First-principles data

Task: estimate the DFT-HSE06 result for a boron–carbon defect pair (B_Al–C_N) in aluminum nitride (AlN) (charge +2, spin 1/2, about Cs symmetry, nucleus: Al with 4 N at 1.88 to 1.93 Å, 4.97 Å from the atom with the most spin, mean of 2 alike) (remark: the sign means little, as η is near 1).
Answer: aluminum-27 nuclear quadrupole coupling eQV_zz/h 2.38 MHz and quadrupolar asymmetry parameter ηQ 0.97

Task: estimate the r2SCAN on HSE06 geometries result for a gallium–hafnium defect pair (Ga_Al–Hf_Al) in α-alumina (R-3c, rhombohedral) (charge 0, spin 1/2, about C3 symmetry, nucleus: Al with 6 O at 1.80 to 2.00 Å, 3.79 Å from the atom with the most spin, mean of 3 alike) (remark: this charge is never the stable one).
Answer: aluminum-27 nuclear quadrupole coupling eQV_zz/h -4.80 MHz and Voronoi spin population of the atom 0.003 electrons